Calculated properties

Pt2RhCo5V4 (space group Cm) / MACE-MPA-0 (machine-learned potential) / compression modulus: 209 GPa
CrAlF6 (space group P-31c), In substituting for Al, 1 in 6 / PBEsol / substitution energy: 4.47 eV
FeNi, (110)-cut slab, roughly 10 Å in thickness, a {110} face of the cubic parent, outermost iron substituted with manganese / r2SCAN / mean density of states in a window of roughly ±0.2 eV centred on E_F: 0.562 states/eV per atom / spin polarization near the Fermi level: -55.88 % / highest spin moment of any atom: 4.095 μ_B
Al2CuNi (space group Fm-3m) / LDA / cell volume per atom: 11.8 Å³/atom
RuPtP, (110) film, about 8 Å thick, with Ir for the outermost Pt / v2-sregTM / mean density of states in a window of roughly ±0.2 eV centred on E_F: 0.731 states/eV per atom
SbAlTe3 (space group P-1), (100) face, 8.1-Å-thick slab / N12-SX (remark: doubtful: it includes the strain energy of another functional's geometry) / surface energy γ: 0.03 J m⁻²
NiRb2Sb2 (space group Cmcm), (100) face, 11.0-Å-thick slab / HISS+SOC / ionisation energy: 3.32 eV
Pd3RhAs8 (space group R-3), (0001) face, 3.5-Å-thick slab / HSE06 / calculated electronic band gap: 0.00 eV
Y3Ge2 (space group P4/mbm) / r2SCAN / cell volume per atom: 24.5 Å³/atom
ZrV3Mo2N6 (space group P3m1) / MACE-MPA-0 (machine-learned potential) / formation energy per atom: -0.79 eV atom⁻¹
GaZn2Y3 (space group P-3m1), neutral Zn monovacancy, 36-atom supercell / PBEsol / average outward relaxation of the first-neighbor shell around the defect: -0.006 Å / largest host-atom relaxation distance: 0.066 Å
yttrium bromide (YBr3) (space group R-3), atomically thin sheet, layer count 4 / HSE06+D3(BJ) / electron affinity χ: 3.10 eV